At the PBEsol ΔSCF on r2SCAN+rVV10 geometries level, a surface Ru atom (bonded to 2 H and 9 Ru; level with the adsorbate-free surface's top heavy atom; one of 3 alike) beside reacted SiMe2(NMe2)2 (turned into C6H19N2Si (with H from the slab, with no bond to the surface)) on Ru(0001), with a full layer of H in fcc hollows (coverage 0.99 per nm²) (remark: its lab check passed, but had no case like this; other products may be lower) shows a Ru 3d5/2 core-level binding energy relative to EF (calibrated against one experimental peak) of 279.72 eV and a Ru 3d5/2 core-level shift with respect to the substrate line of -0.27 eV.